We ran r2SCAN+rVV10 on the band of the O-H stretch of weakly hydrogen-bonded OH bonded to Si (the higher in wavenumber of 2 such; 3 modes per cell) at the reacting site before the step O-H* + SiPh(OMe)3 → O-SiPh(OMe)2* + MeOH on low-cristobalite SiO2(101) (single-silanol coverage: 4.9 nm⁻²) (supercell cross-section 1.6 nm²) (remark: not checked against measurements) and found that its absolute IR intensity A per cell (E-field perpendicular to the surface) is 13 km/mol. We ran HSE06-D3(BJ) on the band of the bend of CH bonded to two C and Ru (mixed with the C-C stretch of CH bonded to two C and Ru; the 3rd highest in wavenumber of 4 such; 2 modes per cell) at the reacting site after the step N-H* + RuCp2 → N-Ru(C5H5)* + CpH on NH2/NH-terminated β-Si3N4(0001) (6.0 NH2 nm⁻², 6.0 NH nm⁻²) (supercell cross-section 1.5 nm²) (remark: not checked against measurements; the product may have lower forms) and found that its absolute IR intensity A per cell (E-field perpendicular to the surface) is 9.1 km/mol. When the band of the symmetric C-H stretch of CH3 bonded to Si (3 modes per cell) at the reacting site after the step SiMe3Cl → SiMe3* + Cl* on bare Si(100), with buckled dimers (p(2×2)) (1.2 nm² cell) is calculated with r2SCAN+rVV10 (remark: not checked against measurements; the product may have lower forms), the absolute IR intensity A per cell (E-field perpendicular to the surface) is 2.2 km/mol. We ran PBEsol on the band of the O-H stretch of OH bonded to Hf and In (one mode per cell) at the reacting site after the step O-HfCl3* + H2O → O-HfCl2(OH)* + HCl (earlier: HfCl4 binds at O-H and loses Cl as HCl) on amorphous InGaZnO4 surface carrying 6.9 × 10¹⁴ OH/cm² (supercell cross-section 1.2 nm²) (remark: not checked against measurements; one small patch, and a learned potential made the glass; other bonds also changed, which the equation doesn't show; the product may have lower forms) and found that its absolute IR intensity A per cell (E-field perpendicular to the surface) is 40 km/mol. When the band of the Co-C stretch of C bonded to Co, O and three Ru (one mode per cell) at the reacting site after the step CoCp(CO)2 → Co(C5H5)(CO)* + CO* on adsorbate-free Ru(0001) (supercell cross-section 1.0 nm²) is calculated with r2SCAN+rVV10 (remark: not checked against measurements; the product may have lower forms), the absolute IR intensity A per cell (E-field perpendicular to the surface) is 11 km/mol.